Computed values

## BC2N in Pmm2
revPBE results
remark: doubtful: it includes the strain energy of another functional's geometry
formation energy: -0.10 eV/atom

## CdSc2O4 in #227
PBEsol results
remark: doubtful: it includes the strain energy of another functional's geometry
formation energy: -2.91 eV/atom